Calculated properties

tetragonal Pb2WTeO8 (#82) | LAK | mean atomic volume 16 Å^3/atom
tetragonal FePd6Ag (#123) | GGA-PBE | mean atomic volume 15 Å^3/atom